First-principles data

- NiPdIn2 [Pmmm], P4/mmm order: optB86b-vdW (remark: doubtful: it includes the strain energy of another functional's geometry) energy relative to the Pmmm order 14.65 meV/atom
- PbCdSn2TeSe3 [Fmmm]: GGA-PBEsol energy relative to the Pmmm order 3.607 meV/atom